- GaSb₂SeS₃Cl (No. 11): r2SCAN+rVV10 ΔH_f -0.56 eV/atom